| compound | space group | case | functional | remark | result |
|---|---|---|---|---|---|
| trigonal Al3 Co1 Ru2 | P-3m1 | Ag incorporated on the Ru sublattice (AgRu), 1 in 12 | HSE06 | - | density of states within about 0.4 eV of the Fermi level 0.239 states/eV per atom |
| tetragonal Al4 Co1 Ni2 Pt1 | I4/mmm | neutral Co-on-Pt antisite (CoPt), 32-atom cell, from the pure elements | PBEsol | - | formation energy 0.53 eV |
| C14 Laves phase TaCo2 | - | Zn incorporated on the Co sublattice (ZnCo) (site 1 of 2), 1 in 24 | PBEsol | - | density of states within about 0.4 eV of the Fermi level 1.373 states/eV per atom; spin polarisation near the Fermi level -5.23 %; net spin moment of the cell 4.556 μB; largest spin moment on one atom 0.613 μB |
| orthorhombic Bi1 Nb5(100) surface | Cmmm | 6.9 Å film | rMS-RPBEl | doubtful | density of states within about 0.2 eV of the Fermi level 0.914 states/eV per atom |